Within VASP (PBE+U), Ag(100)|MgO|NiO at −0.6% strain is found to have an electron work function of 3.68 eV, a ΔE_ordering of 48.3 meV and a work of separation (WoS) of 0.346 J m-2.

Within Quantum ESPRESSO (ultrasoft), Pt(substrate)/Co3/Re1/Pd1 strained by −2% is found to have an electron work function of 4.81 eV and a cap work of separation of 6.06 J m-2.

Mo(100)|MnO|MnO|MgO at −0.3% strain was studied in our DFT code (r²SCAN), where its electron work function equals 2.99 eV, its ΔE_ordering equals -66.9 meV, its film stress × thickness equals 4.57 N/m and its work of separation (WoS) equals 3.48 J m-2.

Ag(100)|NiO|NiO|NiO at +0.7% strain was studied in PBE+U, where its electron work function equals 3.63 eV, its ΔE_ordering equals 70.8 meV, its film stress × thickness equals -0.359 N/m and its work of separation (WoS) equals 0.485 J m-2.

Within spin-polarised PBEsol, iridium coated in turn with Ni1, Co2, Cu1 and Au1 (strain −1%) is found to have an electron work function of 4.96 eV.

Within spin-polarised PBEsol, Os(substrate)/Co3/Pt1/Cu2 strained by −0.8% is found to have an electron work function of 4.63 eV and a cap work of separation of 4.04 J m-2.

Os/Co2/Re1/Ag2 at −0.8% strain was studied in spin-polarised PBEsol, where its electron work function equals 4.72 eV and its cap work of separation equals 6.47 J m-2.

Within spin-polarised PBEsol, Os(substrate)/Co2/Re1/Ag1 strained by −0.5% is found to have an electron work function of 4.85 eV and a cap work of separation of 6.64 J m-2.